DFT results

compound & symmetry & system & theory & result \\
\hline
Fe-Pt compound FePt₂ & #141 & (001) slab, film thickness 5.7 Å & PET-OMat-S (machine-learned potential) & surface energy 2.26 J/m² \\
NbCuSe2 & P63mc & - & DFT (r2SCAN) & near-Fermi-level density of states (DOS, window half-width ≈ 0.4 eV) 0.088 states/eV per atom \\